According to r²SCAN ΔSCF on r²SCAN+rVV10 geometries, a C atom (in C5HF6O2; bonded to H and 2 C) of reacted hexafluoroacetylacetone (enol) (split into C5HF6O2 (on Zn) and H (on O)) on wurtzite ZnO(10-10) fluorinated to 11.9 F/nm² (adsorbate coverage of 0.75 per nm²) (remark: its lab check passed, but had no case like this; the surface is metastable, as it has a lower form; other products may be lower) has a core-level C 1s binding energy (from the vacuum level of the adsorbate-free surface, calibrated to one measured line) of 291.10 eV. According to PBEsol ΔSCF on r²SCAN+rVV10 geometries, a C atom (in C5H14OSbSiTe; bonded to 2 H, O and C) of the adsorbed product of the step O-Sb(OEt)2* + Te(SiMe3)2 → O-Sb(OEt)(Te(SiMe3))* + SiMe3(OEt) (earlier: Sb(OEt)3 binds at O-H and loses OEt as EtOH) on α-cristobalite SiO2(101) with 4.9 single silanols per nm² (coverage 0.61 per nm²) (remark: its lab check passed, but had no case like this; the product may have lower forms; less sure, as electrons probably drifted into a level that the hole pulls down) has a core-level C 1s binding energy (from the vacuum level of the adsorbate-free surface, calibrated to one measured line) of 291.86 eV. At the r²SCAN ΔSCF on r²SCAN+rVV10 geometries level, a C atom (in C5H7O2, which has no bond to the surface; bonded to H and 2 C) of reacted acetylacetone (enol) (split into C5H7O2 (with no bond to the surface) and H (on N)) on NH$_2$/H-terminated AlN(10-10) (one NH$_2$ on each top-layer Al, one H on each top-layer N) (adsorbate coverage of 1.08 per nm²) (remark: its lab check passed, but had no case like this; other products may be lower) shows a core-level C 1s binding energy (from the vacuum level of the adsorbate-free surface, calibrated to one measured line) of 288.03 eV. At the RPBE ΔSCF on r²SCAN+rVV10 geometries level, a C atom (in CO; bonded to O, and to 3 Rh of the surface) of reacted Cr(CO)6 (split into C4CrO4 (on Rh) and 2 × CO (on Rh)) on bare Rh(111) (coverage 1.01 per nm²) (remark: its lab check passed, but had no case like this; other products may be lower) shows a core-level C 1s binding energy (from the Fermi level, calibrated to one measured line) of 285.20 eV.